Computed values

Ba3S2Te (P-3m1) by DFT (PBEsol) -> static dielectric constant 14.6